## initially bare amorphous HfO2, then modified (added HF: 0.8 per nm²), recoil ejection of HfF from the surface, kick along the outward normal to the group HfF as a whole, which has 5 Hf-O bonds to the surface and whose Hf lies 2.00 Å below the highest atom, 1.19 nm² cell at 0 K
r2SCAN molecular dynamics results
remark: not checked against measurements; may be off, as the trajectory didn't conserve energy well; a weaker kick sends it skimming sideways, and might free it in the end; a learned potential made the glass; the threshold for a recoil of one of its atoms alone could be quite different
Eth for ejection of Hf as HfFO2: 25.9 eV

## SiO2(101) surface (α-cristobalite) bearing 4.9 OH/nm² as single silanols, reaction O-Cu(dmap)* + H2O → O-Cu(OH)* + Hdmap (co-reactant's ligand exchange; following O-H* + Cu(dmap)2 → O-Cu(dmap)* + Hdmap; the grafted Cu is bonded to one O and one OH of the surface; dmap = 1-dimethylamino-2-propoxo), surface supercell of 1.63 nm²
transition-state theory on HSE06-D3(BJ)//r2SCAN+rVV10 results
remark: r2SCAN+rVV10 missed its lab check on barriers; the products lie above the transition state; the reference surface relaxed to a lower form
log10[k(300 °C)/s⁻¹], starting from the adsorbed state: 4.9
log10[k(400 °C)/s⁻¹], starting from the adsorbed state: 6.1